First-principles data

crystal, symmetry, system, method, result
Mn4Ta2O9, "P-3c1, No. 165", -, r²SCAN, volume 11.6 Å³ per atom
delta-Ni2Al3, -, -, r²SCAN, volume 13.5 Å³ per atom
Li2MgCdP2, P-4m2, -, HSE, "BTE-calculated a-axis lattice thermal conductivity κ_L at T = 300 K at the HSE06 level 3.94 W/(m·K); lattice thermal conductivity κ_b at 300 K from HSE06 BTE calculations 3.94 W/(m·K); c-axis κ_l at T = 300 K obtained by solving the BTE at the HSE06 level 3.14 W/(m·K); phonon mean free path at which the normalized cumulative κ_L reaches 0.5 (BTE with HSE06, T = 300 K) 43.2 nm; isotopically pure mean κ_L at 300 K (HSE06, BTE) 3.74 W/(m·K); four-phonon scattering fraction for heat-carrying phonons at 300 K (BTE, HSE06) 5.0 %"
Ag2CuCoO4, "P2/m, No. 10", -, r2SCAN+U, crystal density 7.40 g/cm^3; ΔE vs. competing phases 13 meV/atom
Ti8C5, "R-3m, No. 166", -, r²SCAN, shear modulus 122 GPa; tensile modulus 298 GPa
ZnZrNb2O8, "C2/c, No. 15", -, HSE, formation energy from the elements -2.77 eV per atom
W7MoSe16, "P-6m2, No. 187", -, "HSE06, with r2SCAN's spin-orbit correction", theoretical energy gap of the photodiode's absorbing layer 1.41 eV
CuZnGaSe3, Cm, -, "HSE06 with spin-orbit coupling where it matters, over all directions", m_e* 0.13 m₀
Ag3SbTe3(10-11), "R-3, No. 148", -, r2SCAN+rVV10, surface energy γ 0.38 J/m²
DyAlO3, "Pnma, No. 62", -, PBE0, high-frequency dielectric constant 3.72; lowest optical phonon frequency at Γ 100 1/cm; maximum phonon frequency ω_max at Γ (with NAC) 765 1/cm
pseudobrookite CoTi2O5, -, temperature: 300, HSE, "four-phonon scattering fraction for heat-carrying phonons at 300 K (BTE, HSE06) 8.7 %; phonon mean free path at which the normalized cumulative κ_L reaches 0.5 (BTE with HSE06, T = 300 K) 57.8 nm"
Cs2CoSiO4, "Cmc21, No. 36", -, "r2SCAN+U, with HSE06's ε∞", "maximum electromechanical coupling coefficient k_t² 0.0 %; maximum piezoelectric energy-harvesting FOM (e31,f)²/(ε_0ε_r) 0.1 GPa; maximum thickness-shear mode (TSM) coupling k² 0.2 %"